Crystal & System & Method & Remark & ¹¹⁵In quadrupolar coupling constant C_Q [MHz] & Quadrupole asymmetry parameter η \\
\hline
amorphous InGaZnO$_{4}$ cooled from the melt at 3 K/ps & In atom (bonded to 6 O; 3.39 Å from the defect) at an O vacancy holding two H (charge +2; as one H on metal and a hydroxyl; the missing O was bonded to 1 In, 1 Ga and 2 Zn; nearest metals Ga at 1.9 Å, Zn at 2.1 Å, Zn at 2.5 Å, In at 2.6 Å and Ga at 3.5 Å) & DFT-r2SCAN & such values missed their lab check, which had only other elements; a learned potential made the glass; includes a lasting rearrangement of the glass & 244 & 0.40 \\